Relaxed structures from a DFT study of Mg in place of Ga at the 180° domain wall on (11-20) in wurtzite GaN

They can include metastable forms and reference structures, such as a clean host or a free molecule. Learned potentials proposed many of the starting structures, and made any amorphous part.

The defect with the wall at one place (Ga119MgN120, charge -1), relaxed in r2SCAN+rVV10:
240
Lattice="10.3488 0 0 0 11.0052 0 0.0009 2.7505 23.9383" pbc="T T T"
N 2.851 3.034 0.844
N 8.025 3.034 0.844
N 0.264 4.856 0.844
N 5.438 4.856 0.845
N 2.851 8.536 0.845
N 8.025 8.536 0.845
N 0.264 10.358 0.841
N 5.438 10.359 0.844
Ga 4.828 3.052 0.852
Ga 10.002 3.052 0.851
Ga 2.241 4.838 0.852
Ga 7.415 4.838 0.852
Ga 4.828 8.554 0.853
Ga 10.002 8.555 0.852
Ga 2.24 10.341 0.851
Ga 7.414 10.341 0.851
N 2.861 0.281 2.41
Ga 4.803 0.28 2.408
N 8.035 0.281 2.41
Ga 9.978 0.28 2.402
N 0.274 2.106 2.409
Ga 2.216 2.107 2.407
N 5.448 2.106 2.412
Ga 7.391 2.107 2.407
N 2.861 5.784 2.412
Ga 4.804 5.782 2.408
N 8.036 5.784 2.411
Ga 9.978 5.783 2.406
N 0.274 7.608 2.41
Ga 2.216 7.61 2.408
N 5.448 7.608 2.413
Ga 7.391 7.61 2.408
N 2.855 3.027 3.994
Ga 4.803 3.029 4.003
N 8.03 3.027 3.993
Ga 9.979 3.03 4
N 0.268 4.862 3.992
Ga 2.217 4.86 4.002
N 5.442 4.863 3.996
Ga 7.391 4.86 4.002
N 2.856 8.529 3.995
Ga 4.804 8.531 4.004
N 8.03 8.529 3.995
Ga 9.979 8.531 4
N 0.269 10.364 3.983
Ga 2.217 10.363 4.001
N 5.442 10.365 3.995
Ga 7.39 10.363 4.001
N 0.268 2.109 5.577
Ga 2.218 2.109 5.589
N 5.443 2.11 5.584
Ga 7.392 2.111 5.587
N 2.856 5.779 5.583
Ga 4.805 5.778 5.591
N 8.03 5.779 5.583
Ga 9.98 5.777 5.587
N 0.268 7.61 5.578
Ga 2.217 7.614 5.59
N 5.443 7.612 5.585
Ga 7.394 7.614 5.59
N 2.857 11.281 5.58
Ga 4.805 11.28 5.591
N 8.028 11.282 5.58
Ga 9.979 11.281 5.575
N 0.27 10.365 7.141
N 2.855 3.025 7.171
Ga 4.802 3.027 7.178
N 8.03 3.026 7.167
Ga 9.979 3.022 7.176
N 0.268 4.855 7.164
Ga 2.216 4.857 7.176
N 5.442 4.862 7.173
Ga 7.391 4.858 7.175
N 2.856 8.529 7.171
Ga 4.803 8.533 7.178
N 8.032 8.53 7.171
Ga 9.983 8.534 7.172
Ga 2.215 10.365 7.178
N 5.444 10.366 7.173
Ga 7.393 10.364 7.177
N 0.275 7.59 8.737
N 0.272 2.108 8.756
Ga 2.214 2.101 8.774
N 5.447 2.106 8.757
Ga 7.391 2.103 8.767
N 2.863 5.782 8.754
Ga 4.803 5.785 8.77
N 8.034 5.783 8.754
Ga 9.978 5.778 8.759
Ga 2.214 7.609 8.77
N 5.449 7.61 8.758
Ga 7.392 7.611 8.77
N 2.865 11.284 8.753
Ga 4.801 11.284 8.776
N 8.038 11.286 8.752
Ga 9.988 11.272 8.759
N 0.275 10.316 10.248
N 2.857 3.035 10.325
N 8.013 3.034 10.315
Ga 4.832 3.052 10.328
Ga 10.002 3.062 10.336
Ga 2.24 4.836 10.323
Ga 7.415 4.835 10.322
N 0.267 4.871 10.317
N 5.437 4.862 10.328
N 2.857 8.531 10.323
N 8.026 8.53 10.327
Ga 4.826 8.562 10.326
Ga 10.01 8.551 10.307
Ga 2.214 10.343 10.334
Ga 7.434 10.345 10.333
N 5.456 10.359 10.327
Ga 2.916 2.065 12.02
N 4.91 2.116 12.021
Ga 8.12 2.096 12.033
N 10.055 2.19 12.022
Ga 0.332 5.803 12.027
N 2.312 5.782 12.019
Ga 5.511 5.807 12.027
N 7.487 5.782 12.02
Ga 2.916 7.591 12.023
N 4.896 7.609 12.022
Ga 8.104 7.59 12.026
N 10.076 7.607 12.018
Mg 0.304 11.295 12.021
N 2.39 11.27 11.998
Ga 5.503 11.307 12.029
N 7.491 11.29 12.031
Ga 0.355 3.037 13.57
N 2.306 3.032 13.589
Ga 5.534 3.034 13.581
N 7.47 3.037 13.6
Ga 2.945 4.854 13.579
N 4.888 4.862 13.591
Ga 8.127 4.856 13.583
N 10.066 4.875 13.604
Ga 0.35 8.54 13.594
N 2.301 8.527 13.592
Ga 5.533 8.534 13.583
N 7.469 8.524 13.591
Ga 2.942 10.363 13.562
N 4.897 10.357 13.601
Ga 8.134 10.353 13.598
N 10.036 10.315 13.673
Ga 2.939 2.104 15.169
N 4.89 2.113 15.178
Ga 8.123 2.108 15.174
N 10.07 2.112 15.18
Ga 0.361 5.779 15.184
N 2.31 5.775 15.179
Ga 5.533 5.781 15.175
N 7.479 5.777 15.18
Ga 2.943 7.612 15.173
N 4.892 7.612 15.18
Ga 8.124 7.61 15.174
N 10.069 7.598 15.194
Ga 0.35 11.269 15.175
N 2.307 11.277 15.177
Ga 5.531 11.283 15.177
N 7.473 11.285 15.188
Ga 0.357 3.021 16.759
N 2.307 3.026 16.767
Ga 5.532 3.025 16.758
N 7.481 3.027 16.769
Ga 2.945 4.859 16.76
N 4.895 4.86 16.767
Ga 8.12 4.86 16.76
N 10.069 4.855 16.774
Ga 0.353 8.533 16.762
N 2.305 8.53 16.767
Ga 5.532 8.531 16.759
N 7.481 8.531 16.767
Ga 2.941 10.366 16.756
N 4.891 10.363 16.771
Ga 8.123 10.367 16.762
N 10.069 10.366 16.793
Ga 2.945 2.11 18.349
Ga 5.532 5.778 18.349
Ga 2.944 7.614 18.348
Ga 8.12 7.614 18.349
N 4.894 2.11 18.355
Ga 8.12 2.11 18.351
N 10.069 2.11 18.36
Ga 0.357 5.777 18.352
N 2.307 5.778 18.355
N 7.481 5.779 18.355
N 4.894 7.612 18.355
N 10.069 7.611 18.36
Ga 0.358 11.281 18.361
N 2.308 11.281 18.358
Ga 5.531 11.28 18.351
N 7.48 11.282 18.36
Ga 0.358 3.029 19.937
N 2.307 3.027 19.943
Ga 5.533 3.029 19.935
N 7.481 3.027 19.944
Ga 2.946 4.86 19.935
N 4.894 4.862 19.943
Ga 8.12 4.86 19.936
N 10.069 4.862 19.946
Ga 0.358 8.531 19.938
N 2.307 8.529 19.943
Ga 5.533 8.531 19.936
N 7.481 8.529 19.943
Ga 2.946 10.362 19.937
N 4.894 10.364 19.945
Ga 8.121 10.363 19.938
N 10.069 10.364 19.953
Ga 0.359 5.782 21.531
N 2.301 5.783 21.527
Ga 5.533 5.782 21.53
N 7.476 5.783 21.526
Ga 2.946 7.609 21.53
N 4.889 7.608 21.527
Ga 8.121 7.609 21.53
N 10.063 7.608 21.529
Ga 0.359 11.285 21.535
N 2.302 11.286 21.528
Ga 5.534 11.285 21.532
N 7.475 11.286 21.529
Ga 2.946 13.112 21.53
N 4.889 13.111 21.526
Ga 8.121 13.112 21.531
N 10.063 13.111 21.528
N 2.312 3.033 23.093
N 7.486 3.033 23.093
Ga 0.336 3.052 23.085
Ga 5.509 3.051 23.086
Ga 2.923 4.838 23.086
Ga 8.096 4.838 23.086
N 4.899 4.856 23.094
N 10.073 4.856 23.094
N 2.312 8.536 23.094
N 7.486 8.536 23.094
Ga 0.335 8.554 23.087
Ga 5.509 8.553 23.087
Ga 2.923 10.34 23.087
Ga 8.097 10.34 23.087
N 4.899 10.358 23.095
N 10.073 10.358 23.097

The defect with the wall at one place (Ga119MgN120, charge -1), relaxed in r2SCAN+rVV10:
240
Lattice="10.3488 0 0 0 11.0052 0 0.0009 2.7505 23.9383" pbc="T T T"
N 2.859 3.034 0.847
N 8.033 3.034 0.848
N 0.272 4.856 0.848
N 5.446 4.856 0.848
N 2.859 8.536 0.848
N 8.032 8.537 0.849
N 0.271 10.358 0.845
N 5.445 10.359 0.847
Ga 4.835 3.052 0.855
Ga 10.009 3.052 0.854
Ga 2.248 4.838 0.855
Ga 7.422 4.838 0.855
Ga 4.835 8.554 0.855
Ga 10.009 8.555 0.856
Ga 2.248 10.341 0.854
Ga 7.422 10.341 0.854
N 2.869 0.281 2.413
Ga 4.811 0.28 2.41
N 8.043 0.281 2.413
Ga 9.985 0.281 2.406
N 0.281 2.106 2.413
Ga 2.224 2.107 2.41
N 5.456 2.106 2.414
Ga 7.398 2.107 2.411
N 2.869 5.784 2.415
Ga 4.811 5.783 2.411
N 8.043 5.784 2.415
Ga 9.986 5.783 2.41
N 0.282 7.608 2.414
Ga 2.224 7.61 2.411
N 5.456 7.608 2.415
Ga 7.398 7.61 2.412
N 2.863 3.028 3.997
Ga 4.811 3.029 4.006
N 8.037 3.027 3.998
Ga 9.986 3.03 4.004
N 0.276 4.863 3.995
Ga 2.224 4.861 4.006
N 5.45 4.863 3.998
Ga 7.399 4.861 4.006
N 2.863 8.53 3.998
Ga 4.811 8.531 4.006
N 8.037 8.529 3.998
Ga 9.986 8.532 4.004
N 0.276 10.364 3.988
Ga 2.224 10.363 4.003
N 5.45 10.365 3.996
Ga 7.398 10.363 4.005
N 0.276 2.11 5.58
Ga 2.225 2.11 5.59
N 5.45 2.11 5.586
Ga 7.4 2.11 5.592
N 2.863 5.78 5.586
Ga 4.812 5.779 5.592
N 8.037 5.779 5.586
Ga 9.987 5.778 5.59
N 0.276 7.611 5.582
Ga 2.224 7.614 5.593
N 5.45 7.613 5.587
Ga 7.401 7.614 5.593
N 2.865 11.282 5.582
Ga 4.813 11.281 5.59
N 8.036 11.282 5.583
Ga 9.986 11.282 5.58
N 0.275 10.366 7.148
N 2.864 3.028 7.172
Ga 4.812 3.025 7.183
N 8.037 3.026 7.174
Ga 9.988 3.021 7.182
N 0.276 4.856 7.167
Ga 2.224 4.86 7.181
N 5.45 4.86 7.174
Ga 7.399 4.859 7.182
N 2.863 8.532 7.175
Ga 4.812 8.532 7.182
N 8.039 8.53 7.174
Ga 9.991 8.534 7.18
Ga 2.221 10.368 7.18
N 5.453 10.364 7.17
Ga 7.403 10.366 7.185
N 0.275 7.598 8.747
N 0.274 2.112 8.761
Ga 2.221 2.108 8.767
N 5.455 2.113 8.764
Ga 7.405 2.105 8.772
N 2.865 5.777 8.762
Ga 4.812 5.781 8.766
N 8.034 5.775 8.762
Ga 9.984 5.779 8.757
Ga 2.22 7.611 8.767
N 5.452 7.613 8.761
Ga 7.402 7.612 8.769
N 2.872 11.285 8.753
Ga 4.814 11.283 8.764
N 8.037 11.277 8.764
Ga 9.994 11.269 8.767
N 2.875 3.037 10.341
N 0.278 4.875 10.337
N 8.044 8.527 10.349
Ga 9.995 8.54 10.347
N 0.308 10.315 10.268
Ga 2.211 10.353 10.344
N 5.448 10.357 10.341
Ga 4.811 3.034 10.36
N 8.039 3.032 10.352
Ga 9.989 3.037 10.371
Ga 2.218 4.856 10.358
N 5.456 4.862 10.35
Ga 7.4 4.854 10.362
N 2.875 8.524 10.35
Ga 4.811 8.534 10.359
Ga 7.403 10.363 10.379
Ga 2.225 2.096 11.909
N 5.435 2.116 11.92
Ga 7.428 2.065 11.921
N 0.29 2.19 11.919
N 2.858 5.782 11.921
Ga 4.834 5.807 11.914
N 8.033 5.782 11.922
Ga 10.012 5.803 11.914
N 0.269 7.607 11.923
Ga 2.241 7.59 11.915
N 5.448 7.609 11.92
Ga 7.428 7.591 11.918
N 2.853 11.289 11.911
Ga 4.841 11.307 11.912
N 7.955 11.27 11.943
Mg 10.041 11.295 11.921
N 2.332 3.034 13.626
N 7.487 3.035 13.616
Ga 0.343 3.062 13.606
Ga 5.512 3.052 13.613
Ga 2.93 4.835 13.619
Ga 8.105 4.836 13.619
N 4.907 4.862 13.614
N 10.077 4.871 13.624
N 2.319 8.53 13.615
N 7.488 8.531 13.619
Ga 0.334 8.551 13.635
Ga 5.518 8.562 13.616
Ga 2.911 10.345 13.609
Ga 8.13 10.343 13.607
N 4.889 10.359 13.614
N 10.069 10.315 13.694
Ga 2.953 2.103 15.174
N 4.897 2.106 15.184
Ga 8.13 2.101 15.168
N 10.072 2.108 15.186
Ga 0.367 5.778 15.183
N 2.311 5.783 15.187
Ga 5.542 5.785 15.172
N 7.482 5.782 15.187
Ga 2.953 7.611 15.171
N 4.895 7.61 15.184
Ga 8.13 7.609 15.171
N 10.07 7.59 15.204
Ga 0.356 11.272 15.183
N 2.307 11.286 15.189
Ga 5.543 11.284 15.165
N 7.48 11.284 15.189
Ga 0.365 3.022 16.765
N 2.315 3.025 16.774
Ga 5.543 3.027 16.763
N 7.49 3.025 16.77
Ga 2.953 4.858 16.766
N 4.902 4.862 16.768
Ga 8.129 4.857 16.766
N 10.077 4.855 16.778
Ga 0.361 8.534 16.77
N 2.313 8.529 16.77
Ga 5.541 8.533 16.764
N 7.489 8.529 16.771
Ga 2.952 10.364 16.765
N 4.901 10.365 16.769
Ga 8.129 10.365 16.764
N 10.075 10.365 16.801
Ga 2.952 2.11 18.354
N 4.902 2.11 18.358
Ga 8.127 2.109 18.352
N 10.076 2.109 18.364
Ga 0.364 5.776 18.355
N 2.315 5.779 18.358
Ga 5.539 5.778 18.351
N 7.489 5.778 18.358
Ga 2.951 7.614 18.351
N 4.901 7.612 18.357
Ga 8.127 7.614 18.352
N 10.076 7.61 18.364
Ga 0.365 11.28 18.366
N 2.316 11.281 18.362
Ga 5.539 11.28 18.351
N 7.487 11.281 18.362
Ga 0.366 3.029 19.941
N 2.315 3.027 19.948
Ga 5.541 3.028 19.938
N 7.489 3.026 19.947
Ga 2.953 4.86 19.939
N 4.902 4.862 19.946
Ga 8.128 4.86 19.939
N 10.076 4.862 19.95
Ga 0.365 8.531 19.942
N 2.315 8.529 19.947
Ga 5.54 8.531 19.938
N 7.489 8.528 19.947
Ga 2.954 10.362 19.941
N 4.902 10.364 19.947
Ga 8.128 10.362 19.941
N 10.076 10.363 19.959
Ga 0.366 5.782 21.535
N 2.309 5.783 21.53
Ga 5.541 5.782 21.533
N 7.483 5.783 21.53
Ga 2.954 7.609 21.534
N 4.896 7.608 21.529
Ga 8.128 7.609 21.534
N 10.07 7.607 21.533
Ga 0.367 11.285 21.54
N 2.309 11.286 21.532
Ga 5.541 11.284 21.534
N 7.483 11.286 21.532
Ga 2.954 13.112 21.534
N 4.896 13.11 21.529
Ga 8.128 13.111 21.534
N 10.07 13.111 21.531
N 2.319 3.033 23.097
N 7.493 3.033 23.097
Ga 0.343 3.051 23.089
Ga 5.517 3.051 23.089
Ga 2.93 4.838 23.089
Ga 8.104 4.837 23.09
N 4.906 4.856 23.096
N 10.08 4.856 23.097
N 2.319 8.535 23.097
N 7.493 8.535 23.097
Ga 0.342 8.554 23.091
Ga 5.517 8.553 23.089
Ga 2.93 10.34 23.091
Ga 8.104 10.34 23.091
N 4.906 10.358 23.097
N 10.08 10.357 23.101

The defect with the wall at one place (Ga119MgN120, charge -1), relaxed in r2SCAN+rVV10:
240
Lattice="10.3488 0 0 0 11.0052 0 0.0009 2.7505 23.9383" pbc="T T T"
N 2.859 3.034 0.848
N 8.033 3.034 0.848
N 0.272 4.856 0.848
N 5.446 4.856 0.849
N 2.859 8.537 0.849
N 8.033 8.537 0.849
N 0.271 10.358 0.845
N 5.445 10.359 0.847
Ga 4.835 3.052 0.856
Ga 10.009 3.052 0.855
Ga 2.248 4.838 0.856
Ga 7.422 4.838 0.856
Ga 4.835 8.554 0.856
Ga 10.009 8.554 0.856
Ga 2.248 10.341 0.855
Ga 7.422 10.341 0.855
N 2.869 0.281 2.414
Ga 4.811 0.28 2.411
N 8.043 0.281 2.413
Ga 9.986 0.28 2.407
N 0.282 2.106 2.413
Ga 2.224 2.107 2.411
N 5.456 2.106 2.415
Ga 7.399 2.107 2.411
N 2.869 5.784 2.415
Ga 4.812 5.783 2.412
N 8.044 5.784 2.415
Ga 9.986 5.783 2.411
N 0.282 7.608 2.414
Ga 2.224 7.61 2.412
N 5.456 7.608 2.416
Ga 7.399 7.61 2.412
N 2.864 3.027 3.998
Ga 4.812 3.029 4.007
N 8.038 3.027 3.998
Ga 9.987 3.029 4.005
N 0.277 4.863 3.996
Ga 2.225 4.861 4.006
N 5.451 4.862 3.999
Ga 7.4 4.86 4.006
N 2.864 8.529 3.999
Ga 4.812 8.531 4.007
N 8.038 8.529 3.999
Ga 9.987 8.532 4.005
N 0.277 10.364 3.989
Ga 2.225 10.363 4.005
N 5.451 10.364 3.997
Ga 7.399 10.363 4.005
N 0.278 2.11 5.582
Ga 2.227 2.11 5.592
N 5.452 2.11 5.587
Ga 7.402 2.11 5.593
N 2.865 5.779 5.587
Ga 4.814 5.778 5.593
N 8.039 5.779 5.587
Ga 9.989 5.777 5.591
N 0.277 7.611 5.583
Ga 2.226 7.614 5.594
N 5.452 7.612 5.587
Ga 7.402 7.614 5.594
N 2.866 11.282 5.583
Ga 4.814 11.28 5.592
N 8.038 11.282 5.583
Ga 9.988 11.281 5.582
N 2.866 3.027 7.174
Ga 4.815 3.025 7.184
N 8.04 3.026 7.174
Ga 9.99 3.021 7.183
N 0.278 4.856 7.168
Ga 2.226 4.86 7.182
N 5.452 4.86 7.175
Ga 7.401 4.859 7.182
N 2.865 8.531 7.176
Ga 4.814 8.531 7.183
N 8.041 8.53 7.174
Ga 9.992 8.533 7.18
N 0.277 10.366 7.15
Ga 2.223 10.367 7.182
N 5.455 10.363 7.172
Ga 7.405 10.366 7.183
N 0.277 7.598 8.749
N 0.277 2.11 8.762
Ga 2.225 2.108 8.773
N 5.459 2.11 8.764
Ga 7.41 2.107 8.775
N 2.867 5.778 8.762
Ga 4.815 5.779 8.77
N 8.037 5.777 8.762
Ga 9.988 5.777 8.762
Ga 2.223 7.612 8.771
N 5.455 7.611 8.762
Ga 7.405 7.614 8.772
N 2.874 11.285 8.756
Ga 4.816 11.281 8.769
N 8.04 11.279 8.761
Ga 9.998 11.267 8.771
N 2.873 3.031 10.347
N 0.277 4.878 10.344
Ga 9.997 8.539 10.344
N 0.308 10.32 10.278
Ga 2.216 10.357 10.345
N 5.441 10.36 10.348
Ga 4.814 3.03 10.354
N 8.04 3.029 10.355
Ga 9.997 3.032 10.369
Ga 2.222 4.857 10.353
N 5.454 4.866 10.354
Ga 7.404 4.857 10.356
N 2.872 8.518 10.354
Ga 4.814 8.53 10.354
N 8.04 8.525 10.352
Ga 7.401 10.369 10.369
Ga 2.214 2.115 11.95
N 5.446 2.115 11.941
Ga 7.399 2.089 11.949
N 0.312 2.191 11.941
N 2.868 5.78 11.942
Ga 4.811 5.784 11.947
N 8.046 5.781 11.941
Ga 9.99 5.784 11.947
N 0.279 7.608 11.943
Ga 2.22 7.609 11.947
N 5.462 7.607 11.94
Ga 7.406 7.61 11.948
N 2.864 11.285 11.941
Ga 4.81 11.285 11.949
N 7.973 11.283 11.94
Mg 10.005 11.283 11.95
N 2.868 3.041 13.518
N 8.031 3.033 13.513
Ga 4.836 3.055 13.501
Ga 10.017 3.053 13.493
Ga 2.239 4.837 13.504
Ga 7.425 4.834 13.503
N 0.265 4.872 13.525
N 5.448 4.861 13.51
N 2.869 8.527 13.507
N 8.025 8.53 13.517
Ga 4.836 8.553 13.502
Ga 10.012 8.555 13.517
Ga 2.229 10.333 13.508
Ga 7.421 10.346 13.489
N 5.431 10.356 13.52
N 0.294 10.31 13.589
Ga 2.933 2.091 15.206
N 4.912 2.108 15.204
Ga 8.108 2.081 15.2
N 10.081 2.1 15.206
Ga 0.336 5.803 15.214
N 2.316 5.786 15.208
Ga 5.513 5.802 15.205
N 7.487 5.78 15.207
Ga 2.925 7.591 15.201
N 4.904 7.606 15.207
Ga 8.096 7.587 15.206
N 10.064 7.594 15.222
Ga 0.345 11.289 15.213
N 2.333 11.298 15.214
Ga 5.512 11.303 15.204
N 7.486 11.284 15.207
Ga 0.364 3.025 16.758
N 2.308 3.035 16.776
Ga 5.543 3.03 16.759
N 7.484 3.029 16.773
Ga 2.951 4.859 16.761
N 4.894 4.856 16.774
Ga 8.127 4.854 16.76
N 10.069 4.851 16.78
Ga 0.36 8.536 16.76
N 2.305 8.537 16.771
Ga 5.538 8.535 16.761
N 7.479 8.534 16.776
Ga 2.952 10.365 16.761
N 4.895 10.359 16.778
Ga 8.126 10.361 16.76
N 10.066 10.36 16.796
Ga 2.951 2.11 18.355
N 4.9 2.111 18.358
N 10.075 2.11 18.362
Ga 0.363 5.779 18.357
N 2.312 5.78 18.359
Ga 5.538 5.78 18.354
N 7.486 5.777 18.358
Ga 2.949 7.614 18.353
N 4.898 7.613 18.359
Ga 8.126 7.612 18.355
N 10.074 7.612 18.362
Ga 0.364 11.282 18.364
N 2.313 11.282 18.363
Ga 5.539 11.282 18.356
N 7.486 11.281 18.361
Ga 8.127 13.113 18.355
Ga 0.364 3.029 19.94
N 2.313 3.028 19.947
Ga 5.539 3.028 19.938
N 7.487 3.027 19.947
Ga 2.951 4.861 19.939
N 4.9 4.862 19.946
Ga 8.126 4.86 19.939
N 10.074 4.862 19.949
Ga 0.363 8.531 19.941
N 2.312 8.53 19.947
Ga 5.538 8.531 19.939
N 7.487 8.529 19.947
Ga 2.951 10.364 19.941
N 4.9 10.365 19.948
Ga 8.126 10.363 19.94
N 10.074 10.364 19.955
Ga 0.365 5.782 21.535
N 2.307 5.784 21.531
Ga 5.539 5.782 21.534
N 7.482 5.783 21.53
Ga 2.952 7.61 21.534
N 4.894 7.608 21.531
Ga 8.127 7.609 21.534
N 10.069 7.608 21.532
Ga 0.365 11.285 21.538
N 2.308 11.287 21.533
Ga 5.54 11.285 21.535
N 7.482 11.286 21.532
Ga 2.952 13.112 21.534
N 4.895 13.111 21.53
Ga 8.127 13.112 21.534
N 10.069 13.111 21.531
N 2.319 3.034 23.097
N 7.492 3.033 23.097
Ga 0.342 3.051 23.089
Ga 5.516 3.051 23.09
Ga 2.929 4.838 23.09
Ga 8.103 4.838 23.09
N 4.905 4.856 23.097
N 10.08 4.856 23.097
N 2.318 8.536 23.097
N 7.492 8.536 23.098
Ga 0.342 8.554 23.091
Ga 5.516 8.553 23.09
Ga 2.929 10.341 23.091
Ga 8.103 10.34 23.091
N 4.905 10.358 23.098
N 10.079 10.358 23.1

The defect with the wall at one place (Ga119MgN120, charge -1), relaxed in r2SCAN+rVV10:
240
Lattice="10.3488 0 0 0 11.0052 0 0.0009 2.7505 23.9383" pbc="T T T"
N 2.857 3.034 0.848
N 8.032 3.034 0.848
N 0.271 4.856 0.848
N 5.444 4.856 0.848
N 2.858 8.537 0.849
N 8.031 8.537 0.849
N 0.27 10.358 0.845
N 5.444 10.358 0.847
Ga 4.834 3.051 0.855
Ga 10.008 3.052 0.855
Ga 2.247 4.839 0.855
Ga 7.421 4.839 0.856
Ga 4.834 8.554 0.856
Ga 10.008 8.554 0.856
Ga 2.247 10.341 0.854
Ga 7.42 10.341 0.855
N 2.869 0.282 2.413
Ga 4.811 0.28 2.411
N 8.043 0.281 2.413
Ga 9.985 0.28 2.407
N 0.281 2.106 2.413
Ga 2.224 2.107 2.411
N 5.456 2.106 2.415
Ga 7.398 2.107 2.412
N 2.869 5.784 2.415
Ga 4.811 5.782 2.412
N 8.043 5.784 2.415
Ga 9.986 5.783 2.411
N 0.282 7.608 2.414
Ga 2.224 7.61 2.412
N 5.456 7.608 2.416
Ga 7.398 7.61 2.412
N 2.864 3.027 3.998
Ga 4.813 3.029 4.007
N 8.038 3.027 3.998
Ga 9.987 3.03 4.005
N 0.277 4.863 3.996
Ga 2.226 4.861 4.007
N 5.451 4.862 3.999
Ga 7.4 4.861 4.007
N 2.864 8.529 3.999
Ga 4.813 8.531 4.007
N 8.039 8.529 3.999
Ga 9.988 8.532 4.005
N 0.277 10.364 3.989
Ga 2.225 10.363 4.005
N 5.451 10.365 3.997
Ga 7.4 10.363 4.005
N 0.279 2.11 5.582
Ga 2.228 2.11 5.592
N 5.453 2.11 5.587
Ga 7.402 2.11 5.593
N 2.865 5.779 5.587
Ga 4.815 5.778 5.594
N 8.04 5.779 5.587
Ga 9.99 5.778 5.591
N 0.278 7.611 5.583
Ga 2.227 7.614 5.594
N 5.453 7.612 5.588
Ga 7.403 7.614 5.594
N 2.867 11.282 5.583
Ga 4.815 11.28 5.592
N 8.039 11.282 5.583
Ga 9.989 11.281 5.582
N 2.868 3.027 7.173
Ga 4.816 3.025 7.185
N 8.041 3.027 7.174
Ga 9.992 3.021 7.183
N 0.279 4.856 7.168
Ga 2.228 4.86 7.182
N 5.454 4.86 7.175
Ga 7.403 4.859 7.182
N 2.867 8.531 7.176
Ga 4.816 8.531 7.183
N 8.043 8.53 7.174
Ga 9.994 8.533 7.18
N 0.279 10.366 7.15
Ga 2.225 10.367 7.182
N 5.456 10.363 7.172
Ga 7.407 10.366 7.184
N 0.28 7.598 8.749
N 0.28 2.111 8.762
Ga 2.227 2.108 8.772
N 5.461 2.111 8.764
Ga 7.412 2.107 8.774
N 2.87 5.778 8.762
Ga 4.817 5.779 8.77
N 8.04 5.777 8.762
Ga 9.99 5.777 8.761
Ga 2.226 7.612 8.771
N 5.457 7.611 8.762
Ga 7.407 7.614 8.772
N 2.876 11.285 8.756
Ga 4.818 11.281 8.769
N 8.043 11.279 8.761
Ga 10.001 11.267 8.771
N 2.876 3.032 10.346
N 0.28 4.878 10.343
Ga 10.002 8.538 10.346
N 0.311 10.319 10.277
Ga 2.219 10.358 10.349
N 5.444 10.359 10.347
Ga 4.818 3.028 10.357
N 8.043 3.03 10.355
Ga 10.001 3.031 10.372
Ga 2.226 4.86 10.356
N 5.458 4.865 10.354
Ga 7.409 4.859 10.359
N 2.876 8.519 10.355
Ga 4.819 8.528 10.358
N 8.043 8.527 10.352
Ga 7.405 10.372 10.373
Ga 2.218 2.118 11.942
N 5.443 2.12 11.945
Ga 7.403 2.091 11.943
N 0.31 2.197 11.946
N 2.868 5.775 11.945
Ga 4.816 5.782 11.942
N 8.045 5.776 11.946
Ga 9.996 5.783 11.943
N 0.279 7.614 11.947
Ga 2.226 7.612 11.943
N 5.461 7.612 11.946
Ga 7.412 7.614 11.943
N 2.863 11.279 11.945
Ga 4.816 11.282 11.942
N 7.971 11.279 11.946
Mg 10.012 11.278 11.946
N 2.879 3.037 13.54
Ga 4.814 3.032 13.536
N 8.047 3.034 13.533
Ga 9.997 3.034 13.522
N 0.283 4.873 13.544
Ga 2.222 4.856 13.537
N 5.461 4.86 13.532
Ga 7.404 4.854 13.535
N 2.879 8.524 13.533
Ga 4.814 8.532 13.536
N 8.047 8.531 13.536
Ga 2.217 10.355 13.546
N 5.448 10.354 13.539
Ga 7.4 10.367 13.521
Ga 9.997 8.541 13.55
N 0.316 10.315 13.616
N 0.267 2.104 15.105
Ga 2.242 2.086 15.087
N 5.455 2.105 15.099
Ga 7.432 2.083 15.087
N 2.862 5.786 15.102
Ga 4.835 5.802 15.09
N 8.028 5.782 15.106
Ga 10.006 5.798 15.1
N 0.268 7.591 15.119
Ga 2.241 7.589 15.089
N 5.448 7.605 15.104
Ga 7.424 7.59 15.089
N 2.872 11.296 15.106
Ga 4.839 11.306 15.09
N 8.031 11.283 15.107
Ga 10.018 11.29 15.094
Ga 0.335 3.046 16.792
N 2.312 3.034 16.795
Ga 5.515 3.048 16.789
N 7.49 3.031 16.795
Ga 2.925 4.837 16.791
Ga 8.097 4.835 16.795
N 10.071 4.849 16.801
N 4.903 4.853 16.793
N 2.314 8.541 16.792
N 7.489 8.535 16.795
Ga 0.336 8.558 16.793
Ga 5.514 8.554 16.792
Ga 2.926 10.345 16.79
Ga 8.098 10.342 16.795
N 4.904 10.357 16.796
N 10.067 10.358 16.817
Ga 2.948 2.108 18.348
Ga 0.361 5.781 18.35
Ga 5.535 5.782 18.348
Ga 2.947 7.612 18.346
Ga 8.124 7.609 18.349
N 2.304 5.784 18.36
N 7.477 5.783 18.363
N 4.89 7.607 18.361
N 10.066 7.607 18.364
Ga 0.36 11.284 18.358
N 2.304 11.287 18.363
Ga 5.535 11.284 18.351
N 7.476 11.286 18.366
N 4.891 13.111 18.36
Ga 8.123 13.11 18.351
N 10.065 13.11 18.366
Ga 0.362 3.031 19.942
N 2.31 3.027 19.946
Ga 5.536 3.03 19.94
N 7.484 3.026 19.947
Ga 2.949 4.86 19.94
N 4.897 4.863 19.945
Ga 8.124 4.858 19.942
N 10.072 4.863 19.948
Ga 0.361 8.532 19.942
N 2.31 8.528 19.946
Ga 5.536 8.532 19.94
N 7.484 8.528 19.947
Ga 2.949 10.362 19.941
N 4.896 10.365 19.948
Ga 8.124 10.361 19.943
N 10.071 10.365 19.955
Ga 0.362 5.782 21.534
N 2.305 5.784 21.529
Ga 5.537 5.782 21.533
N 7.479 5.783 21.53
Ga 2.949 7.61 21.533
N 4.892 7.608 21.53
Ga 8.124 7.609 21.534
N 10.066 7.608 21.532
Ga 0.362 11.285 21.537
N 2.305 11.287 21.531
Ga 5.537 11.284 21.534
N 7.479 11.286 21.532
Ga 2.95 13.113 21.533
N 4.892 13.11 21.529
Ga 8.124 13.112 21.534
N 10.066 13.111 21.531
N 2.317 3.034 23.096
N 7.49 3.033 23.097
Ga 0.34 3.051 23.089
Ga 5.514 3.051 23.089
Ga 2.927 4.838 23.089
Ga 8.101 4.838 23.09
N 4.904 4.855 23.097
N 10.078 4.856 23.097
N 2.317 8.536 23.097
N 7.49 8.536 23.098
Ga 0.34 8.553 23.091
Ga 5.514 8.553 23.09
Ga 2.927 10.341 23.091
Ga 8.101 10.34 23.091
N 4.903 10.358 23.098
N 10.078 10.357 23.1
